Simulation summary

Within RPBE//rev-vdW-DF2, the elementary step CO* -> C* + O* on the Ni(111) surface is found to have an activation barrier from the adsorbed reactant of 3.11 eV and an energy of the transition state relative to the gas-phase reactant of 1.63 eV.